{"formula": "TiNbC2", "sg": "R-3m, No. 166", "case": "(10-10) facet, 4.5 Å film", "xc": "PBE", "work function [eV]": 4.15}